## TaPd8Al2 (space group Immm, no. 71)
r2SCAN results
Ta-site Vzz: -2.48 ×10²¹ V/m²
EFG asymmetry (Ta): 0.63
Ta quadrupolar coupling constant CQ (absolute value): 190 MHz
maximum tantalum nuclear quadrupole resonance (NQR) frequency: 38.9 MHz
Al-site Vzz: 1.06 ×10²¹ V/m²
EFG asymmetry (Al): 0.51

## TiFe2Zn (space group P4/mmm)
r2SCAN results
DOS at the Fermi level: 0.57 per eV per atom

## copper diselenide (space group Pnnm, no. 58)
r2SCAN results
plasma frequency: 4.74 eV
rms Fermi velocity ⟨v_F²⟩^(1/2): 6.01 ×10⁵ m/s
resistivity–mean free path product (ρλ): 13.6 ×10⁻¹⁶ Ω m²
minimum plasma energy ħω_p: 4.22 eV
ωp,max: 5.28 eV
ρλ along the most favorable axis: 11.2 ×10⁻¹⁶ Ω m²
lab value: CuSe2 (phase not stated): plasma energy = 5.4 eV (approximate, free-carrier part with interband transitions removed, reflectivity Drude-oscillator fit)

## SrTl (space group Pm-3m)
r2SCAN results
remark: metallic, and in good metals electrons carry most of the heat
bulk/shear modulus ratio: 1.58
speed of sound (longitudinal): 2.78 km s⁻¹
transverse sound velocity: 1.63 km s⁻¹
mean sound velocity vm: 1.80 km s⁻¹
Debye temperature (ΘD): 166 K
minimum lattice thermal conductivity: 0.32 W m⁻¹ K⁻¹

## YScBr3 (space group C2/m, no. 12)
r²SCAN+rVV10 results
hole density-of-states effective mass: 13 mₑ
valence-band effective DOS at room temperature: 1.2e+21 cm^-3
energy separation between the two highest valence bands: 0.19 eV

## AgBeCl3 (space group P21/c, no. 14)
r²SCAN+rVV10 results
electron effective mass at 11° from the a axis: 0.42 mₑ
effective electron mass in the b direction: 0.48 mₑ
effective mass of electrons at an angle of 11° to the normal of the ab plane: 0.62 mₑ

## Cs2HgPuCl6 (space group Pmmn)
r²SCAN+rVV10 results
absolute value of the spin moment μS at the Pu site (SOC included): 3.73 μ_B

## CaAuGa3 (space group Cmcm, no. 63)
r2SCAN results
λ_dip (reflectance): 430 nm
reflectivity at the bottom of the spectral dip: 53 %

## RaGd2Si3O10 (space group P21/m, no. 11), gadolinium-155 Mössbauer spectra
r2SCAN results
isomer shift δ at the Gd site referred to a source embedded in SmPd3: 0.50 mm/s
Mössbauer quadrupole coupling of gadolinium: 3.77 mm/s
Gd-site Vzz: 8.56 ×10²¹ V/m²
EFG asymmetry (Gd): 0.82

## CsRb2Cl3 (space group P-3m1)
r²SCAN+rVV10 results
energy above the convex hull: 19 meV per atom
cohesive energy (E_coh): 3.35 eV per atom
crystallographic density Dx: 3.06 g/cm³

## rubidium germanium chloride (space group P21/m, no. 11)
r²SCAN + SOC results
spin splitting of the valence band: 0.00 meV
k-linear spin-splitting coefficient of the valence band: 0.00 eV Å
SOC-induced conduction-band spin splitting: 0.00 meV
k-linear conduction-band spin-splitting coefficient: 0.00 eV Å

## BiInTaO6 (space group P42nm, no. 102)
r2SCAN results
V/N: 13.2 Å^3/atom

## OsTe2Cl12 (space group P-1)
r²SCAN+rVV10 results
me* (DOS): 9.8 mₑ
effective density of states in the conduction band at room temperature: 7.6e+20 cm^-3
spacing of the two lowest conduction bands in the spin channel of the CBM: 0.03 eV
mh*: 4.6 mₑ
hole density-of-states effective mass: 5.3 mₑ
valence-band effective DOS at room temperature: 3.1e+20 cm^-3

## CaLaPd4Ge2 (space group P-6m2, no. 187)
r2SCAN results
lightness (L*): 68
a*: 7
CIELAB yellow-blue coordinate b*: 4
C*: 8

## Sr2MgPt7P3 (space group I-4m2, no. 119)
r2SCAN results
Fermi-level DOS projected onto Sr 4d orbitals (per eV per Sr atom): 0.18
Fermi-level DOS projected onto Pt 5d orbitals (per eV per Pt atom): 0.37
Fermi-level DOS projected onto P 3p orbitals (per eV per P atom): 0.41

## Sr3Pd2Sb3 (space group Cmcm, no. 63)
r²SCAN+rVV10 results
λ_dip (reflectance): 500 nm
reflectivity at the bottom of the spectral dip: 33 %

## Y6SbAs3P2 (space group C2/m, no. 12)
r2SCAN results
absorptive part of the interband relative permittivity at 0.5 eV: 2.6
absorptive part of the interband relative permittivity at 0.75 eV: 1.4
absorptive part of the interband relative permittivity at 1 eV: 6.6
absorptive part of the interband relative permittivity at 1.25 eV: 11
absorptive part of the interband relative permittivity at 1.5 eV: 12
absorptive part of the interband relative permittivity at 2 eV: 10

## Li3In3RhO8 (space group R-3m, no. 166)
HSE06 results
computed lowest direct bandgap: 1.72 eV

## Rb2NaCuCl6 (space group Fm-3m, no. 225)
r²SCAN+rVV10 results
energy above the convex hull: 24 meV per atom
cohesive energy (E_coh): 3.10 eV per atom
crystallographic density Dx: 3.10 g/cm³

## RhPdAl4 (space group C2/m, no. 12)
r2SCAN results
formation energy from the elements: -0.73 eV per atom

## FrAgTl (space group P21/m, no. 11)
r2SCAN results
computed Eg^SOC: 0.00 eV

## Y4Co7Si6 (space group Im-3m)
r2SCAN results
average net Bader charge per Y atom: 1.68 e
average net Bader charge per Co atom: -0.55 e
average net Bader charge per Si atom: -0.48 e

## Na2Ag2CaBr6 (space group C2/m, no. 12)
r²SCAN+rVV10 results
4d orbital population per Ag atom (occupied states): 9.9
centroid of the occupied Ag 4d PDOS (E_VBM = 0): -1.86 eV
4p orbital population per Br atom (occupied states): 5.7
centroid of the occupied Br 4p PDOS (E_VBM = 0): -2.06 eV

## K6I5Br (space group C2/m, no. 12)
r²SCAN+rVV10 results
Br-site Vzz: 0.21 ×10²¹ V/m²
EFG asymmetry (Br): 0.33
Br quadrupolar coupling constant CQ (absolute value): 1.55 MHz
maximum bromine nuclear quadrupole resonance (NQR) frequency: 0.792 MHz